First-principles data

| Compound | Space group | Method | Mean Bader basin volume (Y) [Å³] | Mean Bader basin volume (Hf) [Å³] | Mean Bader basin volume (Cu) [Å³] |
|---|---|---|---|---|---|
| CuHfY | I4/mmm | r2SCAN meta-GGA | 18.8 | 20.1 | 27.7 |